Crystal	Symmetry	System	Theory	Volume [Å³/atom]
C4F6	R-3m	under biaxial strain of +3% in the (0001) plane	SevenNet-l3i5+D3(BJ) (machine-learned potential)	13.7